Calculated properties

Co1 Pt1 Zn1 Zr1 (No. 119) | PET-OMat-S (machine-learned potential) | mean atomic volume 15.6 A^3/atom